ordered ScIn0.5Ga0.5Se3 [R3, No. 146]; DFT-PBEsol; ΔHf -1.0 eV/atom